Computed values

We ran G0W0@ωB97X-D3(BJ)//ωB97X-D3(BJ) on gaseous Si(OH)(OtBu) (name: (tert-butoxo)(hydroxo)silicon) and found that its electron binding energy of occupied level 1, numbered downward from the highest with degenerate levels taken together is 9.2 eV, its electron binding energy of occupied level 2, numbered downward from the highest with degenerate levels taken together is 11.0 eV, its electron binding energy of occupied level 3, numbered downward from the highest with degenerate levels taken together is 12.6 eV, its electron binding energy of occupied level 4, numbered downward from the highest with degenerate levels taken together is 12.8 eV, its electron binding energy of occupied level 5, numbered downward from the highest with degenerate levels taken together is 13.3 eV and its electron binding energy of occupied level 6, numbered downward from the highest with degenerate levels taken together is 13.8 eV.